DFT results

## K2Th3As3S2 in I4/mmm, face: (0 0 1)
r²SCAN+rVV10 results
area fraction of {001} facets in the Wulff shape: 58 %

## C8 Cs1 Te1 in C2/m
r²SCAN+rVV10 results
density ρ: 3.14 g cm⁻³
energy above the lowest-energy combination of other phases: 69 meV per atom
atomization energy per atom: 6.65 eV per atom
total DOS at the Fermi energy: 0.19 per eV per atom

## Ca1 Cu4 In2 Zn5 in P4/mbm
DFT-r2SCAN results
heat of formation: -0.2 eV per atom

## Ga1 Se2 in P1̄
r²SCAN+rVV10 results
volume per atom: 26 Å3/atom

## C6 Cd1 Ge4 Hf12 Pb1 in P6̄
DFT-r2SCAN results
density ρ: 11.87 g cm⁻³
energy above the lowest-energy combination of other phases: 59 meV per atom
atomization energy per atom: 6.71 eV per atom
total DOS at the Fermi energy: 0.37 per eV per atom

## Bi1 Ga1 O6 Te1 in P3̄1c
DFT-r2SCAN results
magnetization M: 0.0 μB per atom

## Ag4Bi7As8 in P21/m
r²SCAN+rVV10 results
calculated energy gap: 0.0 eV

## Bi2 Ge3 Te6 in R3m, (0001) surface plane
optB86b-vdW results
surface energy γ: 0.2 J m-2

## B10 Nb2 S2 Sn1 Ti4 in P6̄m2
DFT-r2SCAN results
magnetization M: 0.0 μB per atom

## Cs2 S4 Sb1 Se1 V1 in Pnma
r²SCAN+rVV10 results
density ρ: 3.52 g cm⁻³
energy above the lowest-energy combination of other phases: 19 meV per atom
atomization energy per atom: 3.75 eV per atom

## Ca1 Mg3 S4 in R3̄m
DFT-r2SCAN results
calculated energy gap: 3.3 eV

## Gd3NTe3 in Pnma
r²SCAN+rVV10 results
volume per atom: 28 Å3/atom